Computed values

Compound & Method & ΔH$_f$ [eV atom⁻¹] \\
\hline
half-Heusler YPtSb & BEEF-vdW & -1.17 \\